compound	symmetry	system	method	calculated VBM–CBM gap [eV]
SrCaO2	#166	at p = 2 GPa	DFT-r2SCAN	3.89
Ru3Co	#25	constrained to the Ru3Rh lattice	DFT-r2SCAN	0.00
SnO	-	sheet	DFT-HSE06	3.32
Ni3Cd3Te4	Pm	-2.4% biaxial strain in the (010) plane, other dimensions held	r²SCAN+rVV10	0.00